| Crystal | Method | Remark | Result |
|---|---|---|---|
| neodymium oxyselenide (0001)/gadolinium vanadate (110) junction | r2SCAN+rVV10 with HSE06 band edges | 4f levels left out | valence offset (film less substrate) 3.04 eV; conduction offset (film less substrate) 1.56 eV |
| I-42d CdGeAs2(110) on P-4m2 InGaP2(112) [zincblende (110)] | r2SCAN+rVV10 with dielectric-dependent hybrid r2SCAN band edges | not checked against measurements | valence offset (film less substrate) 0.43 eV; conduction offset (film less substrate) -1.01 eV |
| cubic zirconia(110)/iron monosilicide (110) junction | r2SCAN+rVV10 with HSE06 band edges | - | valence offset (film less substrate) -2.97 eV; conduction offset (film less substrate) 0.57 eV |
| strontium metaniobate (010)/lead telluride (110) junction | r2SCAN+rVV10 with HSE06 band edges | - | valence offset (film less substrate) -3.44 eV |